Simulation summary

formula & case & method & remark & core-level In 3d binding-energy shift (relative to its element's mean in the defect-free film) [eV] \\
\hline
amorphous InGaZnO4 (cooled at 270 K/ps) & In atom (with a share of the trapped electrons; neighbours O at 2.22, 2.32 and 2.52 Å; nearest metal Zn at 3.06 Å; 3.89 Å from the defect) at interstitial H (charge -1; as a hydroxyl; nearest metals Zn at 2.4 Å, Ga at 2.4 Å, Ga at 2.8 Å, Ga at 3.4 Å and Ga at 3.6 Å) & r²SCAN ΔSCF & not checked against measurements; a learned potential made the glass; metals trap two of the electrons, and in HSE06 such forms are almost never as stable as charge +1; includes a lasting rearrangement of the glass; without the cell's charged background, about 0.2 eV higher per unit of positive charge & -0.18 \\